Simulation summary

BaMoO4 (Pnma)
functional: r²SCAN+U
electronic permittivity: 3.25
lowest optical vibration at Γ: -59 cm⁻¹
highest vibration at Γ, with the longitudinal shift: 940 cm⁻¹

CaYMgTaO₆ (Pc)
functional: r2SCAN
electronic permittivity: 4.00
lowest optical vibration at Γ: 86 cm⁻¹
highest vibration at Γ, with the longitudinal shift: 775 cm⁻¹